* ordered GaSe0.5S0.5 in P-6m2, uniaxially strained by +2% along [1-100], zero transverse strain: revPBE+D3(BJ) electron effective mass m* 0.16 m₀